At the r²SCAN+U level, spinel MnIn₂O₄ shows a Mn RMS displacement per axis at 0 K of 0.043 Å, an In RMS displacement per axis at 0 K of 0.033 Å and an O RMS displacement per axis at 0 K of 0.054 Å. According to r²SCAN with spin–orbit coupling, valence-band holes in tricalcium uranate in R3̄, no. 148 has a S (600 K, doping 1e+18 cm⁻³) of 746 uV/K, a S (600 K, doping 1e+19 cm⁻³) of 548 uV/K, a S (600 K, doping 1e+20 cm⁻³) of 351 uV/K and a S (600 K, doping 1e+21 cm⁻³) of 165 uV/K. At the r2SCAN level, double perovskite Ba₂YOsO₆ shows a magnetic moment of 0.00 μB per atom. At the r²SCAN+rVV10 level, Tl₂PdCl₆ in Fm3̄m, no. 225 shows a Tl RMS displacement per axis at 298 K of 0.174 Å, a Pd RMS displacement per axis at 298 K of 0.108 Å and a Cl RMS displacement per axis at 298 K of 0.151 Å. At the r2SCAN level, calcium heptafluorotantalate in P2₁/m, no. 11 (at T = 300 K) shows a median MFP of heat-carrying phonons of 2.8 nm, a median velocity of the phonons responsible for heat conduction of 2.0 km s⁻¹ and a median heat-carrier lifetime of 1.4 ps. According to r²SCAN+rVV10, CdAlAsSe in R3m has a volume per atom of 25.1 Å³ per atom. At the r2SCAN level, Al₄SnS₇ in Pc, no. 7 shows a closest Al–S contact distance of 2.20 Å and a closest Sn–S contact distance of 2.65 Å. At the r²SCAN+rVV10 and r²SCAN level, CHF₂KO₄S₂ in P2₁/c, no. 14 shows a frequency of the strongest IR mode of 1363 cm^-1, an intensity of the strongest IR band of 837 km/mol, a combined IR intensity of all vibrational modes of 4397 km/mol and a frequency of the highest polar LO mode of 3189 cm^-1.